{"formula": "zinc-blende GaP", "sg": "F4̄3m, #216", "case": "Ga-site Au, charge +1, spin 3/2, about Td symmetry, nucleus: Au with 4 P at 2.42 Å, part of the defect and with the most spin", "xc": "DD-PBE0 on HSE06 geometries", "remark": "the ground state is unsure", "atomic spin population (Voronoi partitioning) [electrons]": 0.468}
{"formula": "zinc-blende InP", "sg": "F-43m", "case": "Ga on P's site, charge +3, spin 1/2, about Cs symmetry, nucleus: P with 4 In at 2.54 to 2.56 Å, 7.23 Å from the atom with the most spin, mean of 2 alike", "xc": "r²SCAN on HSE06 geometries", "remark": "this charge is never the stable one", "atomic spin population (Voronoi partitioning) [electrons]": 0.019}
{"formula": "ferroelectric orthorhombic HfO₂", "case": "Hf-site W, charge -1, spin 3/2, about C1 symmetry, nucleus: Hf with 7 O at 2.05 to 2.27 Å, 3.4 Å from the atom with the most spin", "xc": "PBEsol on HSE06 geometries", "remark": "the electron may be partly the host's own", "atomic spin population (Voronoi partitioning) [electrons]": 0.017}
{"formula": "zircon-type ZrSiO₄", "case": "pair made of an O vacancy defect and Zr-site La, charge +2, spin 1/2, about C1 symmetry, nucleus: Si with 4 O at 1.61 to 1.65 Å, 2.89 Å from the atom with the most spin", "xc": "r²SCAN on HSE06 geometries", "remark": "the defect's images may have set the spin's place", "atomic spin population (Voronoi partitioning) [electrons]": -0.004}
{"formula": "monoclinic ZrO₂", "case": "pair made of interstitial O and Zr-site Si, charge -1, spin 1/2, about C1 symmetry, nucleus: Si with 4 O at 1.63 to 1.65 Å, part of the defect, 1.63 Å from the atom with the most spin", "xc": "DFT-HSE06", "remark": "this charge is never the stable one", "atomic spin population (Voronoi partitioning) [electrons]": 0.011, "spin-up minus spin-down s occupation in the atom's PAW sphere [electrons]": -0.001, "Np↑ − Np↓ in the atom's PAW sphere [electrons]": 0.001, "Nd↑ − Nd↓ in the atom's PAW sphere [electrons]": 0.007}
{"formula": "tetragonal SrTiO₃", "case": "Ti-site Co, charge -1, spin 2, about C1 symmetry, nucleus: Ti with 6 O at 1.87 to 2.04 Å, 3.88 Å from the atom with the most spin", "xc": "r²SCAN on HSE06 geometries", "remark": "the ground state is unsure; some of the distortion may be the host's own", "atomic spin population (Voronoi partitioning) [electrons]": 0.013}
{"formula": "anatase TiO₂", "case": "Ti-site vanadium, charge +2, spin 1/2, about C1 symmetry, nucleus: Ti with 6 O at 1.84 to 2.07 Å, 2.07 Å from the atom with the most spin", "xc": "DD-PBE0 on HSE06 geometries", "remark": "a lower, rearranged state exists", "atomic spin population (Voronoi partitioning) [electrons]": -0.024}
{"formula": "ordered Hf₀.₅Zr₀.₅O₂", "sg": "Pc, #7", "case": "pair made of Zr-site La and O-site F, polar orthorhombic phase, Hf and Zr in alternate (001) planes, charge +1, spin 1/2, on the O site with 2 Hf and 1 Zr at a mean 2.11 Å, about C1 symmetry, nucleus: F with 2 Hf at 2.11 to 2.19 Å and 1 La at 2.47 Å, part of the defect, 3.42 Å from the atom with the most spin", "xc": "DFT-HSE06", "remark": "a lower, rearranged state exists", "atomic spin population (Voronoi partitioning) [electrons]": 0.000}
{"formula": "zinc-blende Si₀.₅Ge₀.₅", "case": "pair made of Si-site Sb and Ge-site P, an ordered alloy, charge +1, spin 1/2, about C3v symmetry, nucleus: Si with 4 Ge at 2.39 to 2.40 Å, 9.64 Å from the atom with the most spin, mean of 3 alike", "xc": "DFT-HSE06", "atomic spin population (Voronoi partitioning) [electrons]": 0.005, "spin-up minus spin-down s occupation in the atom's PAW sphere [electrons]": 0.002}
{"formula": "tetragonal rutile SnO₂", "case": "pair made of Sn-site Nb and Sn-site Al, charge +1, spin 1/2, about Cs symmetry, nucleus: Sn with 6 O at 2.01 to 2.22 Å, 2.22 Å from the atom with the most spin", "xc": "PBEsol on HSE06 geometries", "atomic spin population (Voronoi partitioning) [electrons]": -0.005}
{"formula": "zinc-blende GaAs", "case": "pair made of a Ga vacancy defect and Ga-site Sn, charge 0, spin 1, about Cs symmetry, nucleus: Sn with 4 As at 2.58 to 2.61 Å, part of the defect, 5.93 Å from the atom with the most spin", "xc": "r²SCAN on HSE06 geometries", "remark": "probably depends on the cell's size", "atomic spin population (Voronoi partitioning) [electrons]": 0.009}
{"formula": "4H-SiC", "sg": "P63mc", "case": "Cl on C's site next to P on Si's site, 4H polytype, charge -1, spin 1/2, on the hexagonal site of C and the quasi-cubic site of Si, about C1 symmetry, nucleus: C with 4 Si at 1.84 to 1.89 Å, 1.84 Å from the atom with the most spin", "xc": "DFT-HSE06", "atomic spin population (Voronoi partitioning) [electrons]": 0.034, "spin-up minus spin-down s occupation in the atom's PAW sphere [electrons]": 0.003, "Np↑ − Np↓ in the atom's PAW sphere [electrons]": 0.009}
{"formula": "argutite (GeO₂)", "case": "pair made of an O vacancy defect and O-site F, charge 0, spin 1/2, about C2v symmetry, nucleus: F with 1 Ge at 1.82 Å, part of the defect, 2.18 Å from the atom with the most spin", "xc": "r²SCAN on HSE06 geometries", "atomic spin population (Voronoi partitioning) [electrons]": 0.030}
{"formula": "diamond-cubic Ge", "sg": "Fd-3m", "case": "Co on Ge's site, at the measured lattice, charge 0, spin 1/2, about C3v symmetry, nucleus: Ge with 4 Ge at 2.44 to 2.45 Å, 6.17 Å from the atom with the most spin, mean of 3 alike", "xc": "DFT-HSE06", "remark": "may be spin-contaminated", "atomic spin population (Voronoi partitioning) [electrons]": 0.009, "spin-up minus spin-down s occupation in the atom's PAW sphere [electrons]": 0.003, "Np↑ − Np↓ in the atom's PAW sphere [electrons]": 0.003}
{"formula": "diamond cubic Si", "case": "pair made of substitutional Sn and substitutional Au, charge +1, spin 1, about C3v symmetry, nucleus: Si with 4 Si at 2.36 to 2.37 Å, 5.73 Å from the atom with the most spin, mean of 3 alike", "xc": "DD-PBE0 on HSE06 geometries", "remark": "the ground state is unsure", "atomic spin population (Voronoi partitioning) [electrons]": 0.022}
{"formula": "wurtzite AlN", "sg": "P63mc", "case": "Hf on Al's site next to interstitial H, charge -1, spin 1/2, about C1 symmetry, nucleus: Hf with 1 H at 1.86 Å and 4 N at 2.03 to 2.15 Å, part of the defect and with the most spin", "xc": "DD-PBE0 on HSE06 geometries", "atomic spin population (Voronoi partitioning) [electrons]": 0.312}
{"formula": "sinoite (Si₂N₂O)", "case": "pair made of a N-on-O antisite defect and Si-site B, charge +1, spin 1/2, about C1 symmetry, nucleus: Si with 1 O at 1.60 Å and 3 N at 1.70 to 1.81 Å, 2.68 Å from the atom with the most spin", "xc": "DFT-HSE06", "atomic spin population (Voronoi partitioning) [electrons]": 0.018, "spin-up minus spin-down s occupation in the atom's PAW sphere [electrons]": 0.005, "Np↑ − Np↓ in the atom's PAW sphere [electrons]": 0.011, "Nd↑ − Nd↓ in the atom's PAW sphere [electrons]": 0.002}
{"formula": "C", "sg": "Fd3̄m, #227", "case": "Mg-vacancy complex, charge -2, spin 1, about D3d symmetry, nucleus: C with 4 C at 1.53 to 1.55 Å, 2.42 Å from the atom with the most spin, mean of 12 alike", "xc": "r²SCAN on HSE06 geometries", "atomic spin population (Voronoi partitioning) [electrons]": 0.017}
{"formula": "alpha-quartz SiO₂", "sg": "P3₂21, #154", "case": "pair made of interstitial K and Si-site Ga, charge +1, spin 1/2, about C1 symmetry, nucleus: Si with 4 O at 1.60 to 1.62 Å, 3.53 Å from the atom with the most spin", "xc": "r²SCAN on HSE06 geometries", "remark": "HSE06, which gave the structure, may spread the hole too far", "atomic spin population (Voronoi partitioning) [electrons]": -0.001}
{"formula": "hexagonal La₂O₃", "case": "La-site Cr, charge -2, spin 5/2, about C1 symmetry, nucleus: Cr with 2 O at 2.03 Å, part of the defect and with the most spin", "xc": "PBEsol on HSE06 geometries", "remark": "this charge is never the stable one; the ground state is unsure", "atomic spin population (Voronoi partitioning) [electrons]": 4.286}
{"formula": "HfSiO4", "sg": "I41/amd", "case": "La on Hf's site next to La on Hf's site, charge 0, spin 1, about C1 symmetry, nucleus: Hf with 8 O at 2.03 to 2.30 Å, 2.09 Å from the atom with the most spin", "xc": "DFT-HSE06", "remark": "the defect's images may have set the spin's place", "atomic spin population (Voronoi partitioning) [electrons]": -0.012, "Np↑ − Np↓ in the atom's PAW sphere [electrons]": -0.001, "Nd↑ − Nd↓ in the atom's PAW sphere [electrons]": -0.012}
{"formula": "MgO", "sg": "Fm-3m", "case": "F on O's site next to Sc on Mg's site, charge 0, spin 1, about Cs symmetry, nucleus: F with 3 Mg at 1.95 to 1.98 Å and 1 Sc at 2.34 Å, part of the defect, 2.34 Å from the atom with the most spin", "xc": "r²SCAN on HSE06 geometries", "remark": "the ground state is unsure", "atomic spin population (Voronoi partitioning) [electrons]": 0.162}
{"formula": "alpha-Al₂O₃", "case": "pair made of Al-site Y and Al-site La, charge -1, spin 1/2, about C1 symmetry, nucleus: Y with 7 O at 2.08 to 3.04 Å, part of the defect and with the most spin", "xc": "PBEsol on HSE06 geometries", "atomic spin population (Voronoi partitioning) [electrons]": 0.248}